BaCaF2 in R-3m, (10-10) surface, 3.8 Å film / HSE06 / work function: 2.42 eV
AsMnSe4, neutral Mn vacancy (VMn) in a sheet, 36-atom cell / r²SCAN / work function: 5.72 eV
Hg4MgS3Se2 in F222 / GGA-PBEsol / volume: 26.3 Å³/atom
I2Mg2Se, two-dimensional crystal / r²SCAN / electron affinity: 3.23 eV
HfScSn in P4/nmm, (100) surface, 10.5 Å film / r2SCAN+SOC / calculated band gap: 0.00 eV
IrMgP in P2_1/c / PET-MAD-S 1.6 (machine-learned potential) (remark: without LO-TO splitting) / highest zone-center phonon frequency: 456 cm-1
ScRuAl5 in P4/mmm, Au substituting for Ru, 1 in 4 / GGA-PBEsol / density of states within about 0.4 eV of the Fermi level: 0.334 states/eV per atom
HfZrSbAs in P-3m1, (11-20) surface, 3.9 Å film / GGA-PBEsol / density of states within about 0.2 eV of the Fermi level: 0.599 states/eV per atom
MgScZr in P4/nmm, neutral O at an interstitial site (O_i), 24-atom cell, from the pure elements / HSE06 (remark: doubtful: it includes the strain energy of another functional's geometry) / formation energy: -5.67 eV
ordered In0.75Ga0.25Te in R-3m, (11-20) surface, 10.7 Å film / GGA-PBEsol / surface energy: 0.39 J/m2
MgSnF6 (magnesium hexafluorostannate) in R-3, (11-20) surface, 8.0 Å film / HSE12 / ionization energy: 11.62 eV
CuOSSc in R-3m, Cl replacing O (ClO), 1 in 8 / HSE06 (remark: doubtful: it includes the strain energy of another functional's geometry) / substitution energy: 4.65 eV